## clean MgO(100) surface, surface O atom (bonded to 4 Mg, and to Ti of the adsorbate; 0.5 Å above the adsorbate-free surface's top heavy atom) beside intact adsorbed TiCl4, adsorbed at a surface density of 0.71 × 10¹⁴ per cm²
r2SCAN+rVV10 results
remark: a bond of the surface opens
bond length O-Mg: 2.31 Å
bond length O-Ti (to the adsorbate): 1.77 Å